Mn3CoCu2Al6 [P4/mmm, #123], at 5 GPa by PBEsol → average DOS within approximately ±0.4 eV of the Fermi level 0.494 states/eV per atom, spin polarization near the Fermi level -33.26 %, largest on-site spin moment 1.905 μ_B
TaSeS [P-6m2, #187] by AM05 (remark: doubtful) → average DOS within approximately ±0.4 eV of the Fermi level 0.627 states/eV per atom
Nb5MoC3N3 [P3m1, #156] by r2SCAN → average DOS within approximately ±0.4 eV of the Fermi level 0.412 states/eV per atom
Fe2Co3Ni3 [Pmc21, #26], strained +1.8% in shear between [001] and [010] by PBEsol → average DOS within approximately ±0.4 eV of the Fermi level 0.922 states/eV per atom, spin polarization near the Fermi level -42.58 %, largest on-site spin moment 2.650 μ_B, E_strain 0.663 meV per atom, shearing stress (τ) 1.091 GPa
ordered W0.5Mo0.5SeTe [P21/m, #11], +1.6% biaxial strain parallel to (001) by PBE → average DOS within approximately ±0.4 eV of the Fermi level 0.324 states/eV per atom
HfNbSn2S8 [Cm] by vdW-DF-cx → average DOS within approximately ±0.4 eV of the Fermi level 0.226 states/eV per atom
Nb3WO8 [Cmmm, #65] by r2SCAN → average DOS within approximately ±0.4 eV of the Fermi level 0.420 states/eV per atom
TiWS2Se2 [P3m1] by r2SCAN+D3(BJ) → average DOS within approximately ±0.4 eV of the Fermi level 0.160 states/eV per atom